First-principles data

According to r²SCAN, Al3Ru in P42/mnm, No. 136 has a stiffness coefficient c11 of 236 GPa, a stiffness coefficient c12 of 71.8 GPa, a stiffness coefficient c13 of 94.5 GPa, a stiffness coefficient c33 of 139 GPa, a stiffness coefficient c44 of 92.8 GPa and a stiffness coefficient c66 of 94.3 GPa.
According to r²SCAN, Ni2SrGe in P63/mmc, No. 194 has a stiffness coefficient c11 of 196 GPa, a stiffness coefficient c12 of 78.9 GPa, a stiffness coefficient c13 of 24.0 GPa, a stiffness coefficient c33 of 120 GPa and a stiffness coefficient c44 of 15.9 GPa.
According to r²SCAN, TaV6W5 in Immm has a stiffness coefficient c44 of 36.3 GPa, a stiffness coefficient c55 of 84.5 GPa and a stiffness coefficient c66 of 39.6 GPa.
According to r²SCAN, Mn2Ru4GaGe in R-3m has a stiffness coefficient c11 of 423 GPa, a stiffness coefficient c12 of 144 GPa, a stiffness coefficient c13 of 128 GPa, a stiffness coefficient c33 of 439 GPa, a stiffness coefficient c44 of 118 GPa and a stiffness coefficient c14 of -25.0 GPa.
At the r²SCAN level, LiMoS2 in P-1 shows a stiffness coefficient c24 of -2.5 GPa, a stiffness coefficient c25 of -3.7 GPa, a stiffness coefficient c26 of -0.8 GPa, a stiffness coefficient c34 of -1.0 GPa, a stiffness coefficient c35 of 2.5 GPa and a stiffness coefficient c36 of 0.9 GPa.
According to r²SCAN, Mn2CaC2 in Fddd, No. 70 has a stiffness coefficient c44 of 50.5 GPa, a stiffness coefficient c55 of 80.2 GPa and a stiffness coefficient c66 of 67.6 GPa.
According to r²SCAN, Ni2In2Ga in Immm has a stiffness coefficient c44 of 37.8 GPa, a stiffness coefficient c55 of 46.4 GPa and a stiffness coefficient c66 of 65.9 GPa.
At the r2SCAN+rVV10 level, YCaSe2 in R-3m, No. 166 shows a stiffness coefficient c11 of 125 GPa, a stiffness coefficient c12 of 33.3 GPa, a stiffness coefficient c13 of 48.9 GPa, a stiffness coefficient c33 of 109 GPa, a stiffness coefficient c44 of 60.2 GPa and a stiffness coefficient c14 of 22.3 GPa.